Computed values

intermediate in the aqueous cleavage of the Si-N bond of Si(CH3)2(NH2)-NHSiH3 (a cluster model of SiCN) by HO2⁻ (keeping its O-O bond), 3 further explicit waters, etchant at 1 mol/L, associative path; at this point: adduct by ωB97M-V/SMD//B3LYP-D4 → Si-N WBO (bond to leaving group) 0.56, q_IAO(central Si) 1.55 e, intrinsic atomic orbital (IAO) charge of the departing nitrogen -1.16 e, Wiberg bond index (WBI) for the new Si-O bond 0.37